formula	method	d<sub>TS</sub>(ad–Ir), shortest, lowest-barrier hop [angstrom]	height above the topmost atom of the clean surface at the saddle point of the lowest-barrier hop [angstrom]	QTAIM (Bader) charge at the saddle point of the lowest-barrier hop [e]	absolute Hirshfeld spin moment of the adatom at the saddle point of the easiest hop [Bohr magnetons]
a single Pt adatom on Ir(111)	r²SCAN+rVV10	2.49	2.05	-0.15	0.00